A nanosheet of HfSe2 [R-3m, No. 166] (4-layer slab) was studied in HSE12, where its electron affinity equals 4.89 eV.
A Ga_B center (site 2 of 2) in ZnLiBO3 [P-1, No. 2] (1 in every 8 substituted) was studied in optB88-vdW (remark: doubtful: it includes the strain energy of another functional's geometry), where its substitution energy equals 3.16 eV.
Within HSE06, the (010) surface of Zn2CaRb2S4 [C2/m, No. 12] (thickness t = 4.0 Å) is found to have a mean distance to the nearest neighbour of 2.491 Å, a distance between the film's outermost nuclei of 4.028 Å and a shortest distance between two atoms of 2.181 Å.
Ca5MgS6 [C2/m] was studied in MACE-MPA-0 (machine-learned potential) (remark: without LO-TO splitting), where its highest zone-center phonon equals 268 cm⁻¹.
Within r²SCAN, the (010) surface of Pd3La3Ge [Imm2, No. 44] (thickness t = 8.6 Å) is found to have a work function of 3.23 eV.
A neutral Mg vacancy in MgWPd6 [P4/mmm] (32-atom cell, from the pure elements) was studied in r2SCAN+D3(BJ) (remark: doubtful: it includes the strain energy of another functional's geometry), where its formation energy equals 3.18 eV.
The (10-10) surface of TaTiC2 [P-3m1, No. 164] (thickness t = 8.9 Å) was studied in PBEsol, where its density of states within about 0.2 eV of the Fermi level equals 0.336 states/eV per atom.
A Va_Al^{0} center (site 4 of 4) in Al8Ni3 [C2/m, No. 12] (33-atom host supercell) was studied in HSE12s, where its density of states within about 0.4 eV of the Fermi level equals 0.368 states/eV per atom.
Within r²SCAN, Ga2CuTe4 [I-42m, No. 121] is found to have a lattice constant a of 5.751 Å and a lattice constant c of 12.46 Å.
Within HSE06, a Si_Ni^{0} center (next to 5 Si and 3 V) in Ni2VSi3 [R3m, No. 160] (24-atom host supercell) is found to have a density of states within about 0.4 eV of the Fermi level of 0.337 states/eV per atom.
ZrTaCSn [P-3m1] was studied in r²SCAN, where its density of states within about 0.4 eV of the Fermi level equals 0.374 states/eV per atom.
NiTaSi [Pnma, No. 62] was studied in r²SCAN, where its lattice constant a equals 6.181 Å, its lattice constant b equals 3.667 Å, its lattice constant c equals 7.013 Å, its density equals 11.19 g/cm³, its mean distance to the nearest neighbour equals 2.393 Å and its shortest distance between two atoms equals 2.277 Å.
Within r²SCAN, a Va_O^{0} center (site 4 of 4) in AgSO4 [P-1, No. 2] (36-atom host supercell) is found to have a density of states within about 0.4 eV of the Fermi level of 0.280 states/eV per atom.
Within PBEsol, a Cu_Fe center in Al3FeBa [Pm-3m, No. 221] (1 in every 7 substituted) is found to have a substitution energy of 1.32 eV.
Within TASK, a sheet of Au2BrI [P42cm] (2 layers) (remark: doubtful) is found to have an ionization energy of 4.28 eV.
Within r2SCAN+D4, a Sb_Zn center (site 5 of 5) in ordered Mg0.375Zn0.625S0.625Te0.375 [P3m1, No. 156] (1 in every 15 substituted) is found to have a substitution energy of 2.73 eV.